Computed values

Within r²SCAN+rVV10, AuGaSe2 in #72 is found to have a formation energy of -0.46 eV atom⁻¹.